Computed values

amorphous HfO2 with 6.7×10¹⁴ OH/cm², reaction O-H* + Hf(OtBu)4 → O-Hf(OtBu)3* + tBuOH (Hf(OtBu)4 = tetrakis(tert-butoxo)hafnium) at a full inhibitor layer of aniline (bound by aniline + OH* → C6H6N* + H2O; 4.2 per nm²), A = 1.19 nm² per cell
functional: optB88-vdW//r2SCAN+rVV10
remark: not checked against measurements; a surface atom is drawn up, over an unknown barrier; one patch of a glass that a learned potential made; the separated products may be too high
reaction energy between isolated reactants and isolated products: 0.51 eV

bare Cu(111) surface, reaction [C4H9S]* + Ru(tmm)(CO)3 → [C4H9S]Ru(tmm)(CO)2* + CO (Ru(tmm)(CO)3 = tricarbonyl(trimethylenemethane)ruthenium) at a full inhibitor layer of diethyl sulfide (bound by Et2S → C4H9S* + ½ H2; 2.7 per nm²), A = 1.48 nm² per cell
functional: rev-vdW-DF2//r2SCAN+rVV10
remark: not checked against measurements
E(adsorbed products) − E(separated reactants): 0.89 eV

elementary step Rh(C2H5)F5* + H* → RhF5* + C2H6* on Rh(111)
functional: optB88-vdW//rev-vdW-DF2
remark: this method puts whole depositions too far uphill
energy change of the surface reaction, each species adsorbed on its own: -0.42 eV

Co(0001) with 4.8 I per nm² on its terrace, etch step *CoI + *I → CoI2(g) (the Co is an adatom, and takes I from the terrace), 0.84 nm² cell
functional: r2SCAN+rVV10
remark: not checked against measurements; another form of the site takes a further ligand with no barrier; other bonds change too
ΔE_rxn (to adsorbed products): -0.27 eV

amorphous Si3N4 with 4.3 NH2 and 4.3 NH per nm², reaction N-H* + Hf(NEtMe)4 → N-Hf(NEtMe)3* + HNEtMe (Hf(NEtMe)4 = tetrakis(ethylmethylamido)hafnium), 2.33 nm² cell
functional: rev-vdW-DF2//r2SCAN+rVV10
remark: not checked against measurements; its edge-sharing tetrahedra may be unusually reactive; one patch of a glass that a learned potential made; the slab has a lower form
E(adsorbed products) − E(separated reactants): -1.05 eV
reaction energy between isolated reactants and isolated products: -0.57 eV
overall energy change from isolated reactants to isolated products (with annealing of the surface): -0.86 eV
desorption energy of the gaseous by-product: 0.47 eV

reaction Ti(N(CH3)2)(Cp)* → Ti(N(CH3)2)* + (Cp)* on N/Ti-terminated TiN(100)
functional: RPBE//rev-vdW-DF2
remark: this method puts whole depositions too far uphill
energy change of the surface reaction, each species adsorbed on its own: 2.19 eV

Ru(10-15): cyclo[C(CHCH)CCCHCH]* → cyclo[C(CHC)CCCHCH]* + H*
functional: r2SCAN+rVV10//rev-vdW-DF2
remark: not checked against measurements
energy change of the surface reaction, each species adsorbed on its own: -0.21 eV

the reaction SiH4* → SiH3* + H* on Mo(110) precovered with 10.7 Si per nm², 1.12 nm² cell
functional: RPBE//rev-vdW-DF2
remark: not checked against measurements
energy change of the surface reaction, each species adsorbed on its own: -0.99 eV

CH2CH_ads → CH2_ads + CH_ads step on the Ru/Si-terminated surface of CsCl-type RuSi(110)
functional: RPBE//rev-vdW-DF2
remark: not checked against measurements
energy change of the surface reaction, each species adsorbed on its own: 1.07 eV

native oxide of molybdenum, modeled as amorphous MoO3 with 4.1 OH per nm², reaction Si(nPr)(OMe)3 → Si(nPr)(OMe)2* + OMe* (Si(nPr)(OMe)3 = trimethoxy(propyl)silane), A = 1.46 nm² per cell
functional: ωB97M-V//r2SCAN+rVV10
remark: not checked against measurements; one patch of a glass that a learned potential made
E(adsorbed products) − E(separated reactants): -1.25 eV

otherwise clean Si(001)-2×1, reaction Cl* + H* → HCl(g) (recombinative desorption) at facing atoms of two dimer rows (Si-Cl and Si-H), 2.36 nm² cell
functional: rev-vdW-DF2//r2SCAN+rVV10
remark: not checked against measurements; a state with two lone dangling bonds may have a lower, spin-polarized form
E_rxn to fully separated products: 2.28 eV
reaction energy with products still adsorbed: 1.87 eV
desorption energy of the gaseous product: 0.41 eV

SiH2I2_ad → SiH2I_ad + I_ad on IrSi (011) (Si-terminated, axes b < a < c)
functional: rev-vdW-DF2
remark: not checked against measurements
energy change of the surface reaction, each species adsorbed on its own: -1.94 eV

dissociation of adsorbed Al(CH3)3 into adsorbed Al(CH3)2 and CH3 on mixed Al/Sc-terminated Al3Sc(111) precovered with 16.4 aluminum atoms per nm², in-plane cell area 1.16 nm²
functional: rev-vdW-DF2
remark: this method puts whole depositions too far uphill; the surface itself rearranges; an adsorbed state may be short-lived; the layer rearranges into a lower form than its reference
energy change of the surface reaction, each species adsorbed on its own: -0.25 eV

Si27C18O45H54 model of organosilicate glass (SiCOH) with a methyl-to-silicon ratio of 2:3, reaction Si-O + HCl → Si-Cl + H-O of one molecule with one Si-O bond, scission of a representative 1.62 Å bond, with 4 O around the attacked silicon and 2 Si subtending 139° at the leaving oxygen
functional: r2SCAN on r2SCAN+rVV10 geometries
remark: the same calculation in r2SCAN+rVV10 missed its lab check on reaction energies; the glass is a bond-switching model
E(product) − E(empty glass) − E(free molecule): 0.58 eV

reaction Mo(N(CH3)2)2* + H* → Mo(N(CH3)2)* + HN(CH3)2* on Si-terminated tetragonal MoSi2(112)
functional: rev-vdW-DF2
remark: this method puts whole depositions too far uphill
energy change of the surface reaction, each species adsorbed on its own: 0.64 eV

reaction TiCpCl2* + AlH(CH3)2Cl* → Ti(CH3)CpCl2* + AlH(CH3)Cl* on Al-terminated γ-TiAl(110)
functional: RPBE//rev-vdW-DF2
remark: this method puts whole depositions too far uphill; may include the slab's own magnetism; a bond is so stretched that an adsorbate may be little more than its pieces
energy change of the surface reaction, each species adsorbed on its own: 0.65 eV

elementary step Al(CH3)2Cl2* + * → Al(CH3)Cl2* + CH3* on Al-terminated Al3Ti(110)
functional: r2SCAN+rVV10//rev-vdW-DF2
remark: this method puts whole depositions too far uphill
energy change of the surface reaction, each species adsorbed on its own: -0.37 eV

bare W(110) surface, reaction Mo(MeCp)(CO)2(NO) → O* + C8H7MoNO2* (Mo(MeCp)(CO)2(NO) = dicarbonyl(methylcyclopentadienyl)(nitrosyl)molybdenum) at a full inhibitor layer of aniline (bound by aniline → C6H6N* + ½ H2; 2.0 per nm²), A = 1.48 nm² per cell
functional: r2SCAN+rVV10
remark: not checked against measurements
E(adsorbed products) − E(separated reactants): -7.05 eV

surface reaction Al(CH3)2Cl2(ads) + RhCl2(ads) → Al(CH3)Cl2(ads) + Rh(CH3)Cl2(ads) on Al/Rh-terminated RhAl(110)
functional: r2SCAN+rVV10//rev-vdW-DF2
remark: this method puts whole depositions too far uphill
energy change of the surface reaction, each species adsorbed on its own: -0.24 eV

Na2Si2O5 in non-crystalline form, reaction Si-O + H2O → Si-OH + H-O of one molecule with one Si-O bond, mean of representative bonds, n = 3
functional: PBE0-D3(BJ) on r2SCAN+rVV10 geometries
remark: the same calculation in r2SCAN+rVV10 missed its lab check on reaction energies; a learned potential made the glass; the search is unsure in glasses with a metal; at some sites the attacked bond doesn't fully break; at some sites it includes a lasting rearrangement of the glass
E(product) − E(empty glass) − E(free molecule): 0.08 eV

Si0.5Ge0.5(100)-(2×1), with one F on each dimer atom, etch step (*Ge)(*GeF)(*Si)SiF → the surface without it + SiF2(g) (SiF2 leaving, with its neighbour's F), at a site where one Si atom starts bonded to F at 1.59, Si at 2.36, Ge at 2.39, Ge at 2.47 Å, 1.22 nm² cell
functional: HSE06-D3(BJ)//r2SCAN+rVV10
remark: r2SCAN+rVV10 missed its lab check on desorption; for the first to leave a perfect terrace; one random arrangement of the alloy; other bonds change too
energy of reaction with the products at infinite separation: 3.16 eV

reaction BC* → B* + C* on Al/Co-terminated CoAl(110)
functional: rev-vdW-DF2
remark: not checked against measurements
energy change of the surface reaction, each species adsorbed on its own: -0.58 eV

amorphous Si2N2O (1.7 NH2/nm², 3.4 OH/nm², 3.4 NH/nm²), reaction O-H* + MoF6 → O-MoF5* + HF, A = 1.18 nm² per cell
functional: rev-vdW-DF2//r2SCAN+rVV10
remark: not checked against measurements; its edge-sharing tetrahedra may be unusually reactive; one patch of a glass that a learned potential made; the slab has a lower form
E(adsorbed products) − E(separated reactants): -1.05 eV
reaction energy between isolated reactants and isolated products: -0.52 eV
desorption energy of the gaseous by-product: 0.53 eV

amorphous Al2O3 with 7.2×10¹⁴ OH/cm², reaction O-H* + MoO2Cl2 → O-MoO2Cl* + HCl at a full inhibitor layer of acetylacetone (enol) (bound by Hacac + OH* → C5H7O2* + H2O; 3.6 per nm²), less one molecule per cell,, A = 1.11 nm² per cell
functional: r2SCAN+rVV10
remark: not checked against measurements; one patch of a glass that a learned potential made; the slab has a lower form
E(adsorbed products) − E(separated reactants): -0.99 eV
reaction energy between isolated reactants and isolated products: -0.80 eV